Simulation summary

NbPt2SeS2Te3 (Cm) | vdW-DF2 (remark: doubtful: it includes the strain energy of another functional's geometry) | formation energy referenced to the Cm phases of NbPt<sub>2</sub>Se<sub>3</sub>Te<sub>3</sub> and NbPt<sub>2</sub>S<sub>3</sub>Te<sub>3</sub> -12.70 meV atom⁻¹